When H_i close to the Ge(001)–GeO2 boundary (d = 0.3 Å from interface 2 into a-GeO2, bonding: 1 O (q = +1), 1 O (q = -1)) is calculated with DFT-HSE06 (remark: one site in one model; shallow levels aren't counted; includes a wider rearrangement of the stack; the H stays a proton, with its electrons on the stack's own atoms), the stable charge state q for E_F = E_V (Ge) is 1 e and the thermodynamically stable charge state for E_F at the Ge CBM is -1 e.